CH2CHCCCHCHC adsorbed on Ir(100)
functional: rev-vdW-DF2
d<sub>min</sub>(C–Ir), adsorbate C to surface Ir: 1.90 Å
longest C-C bond length in the adsorbate: 1.49 Å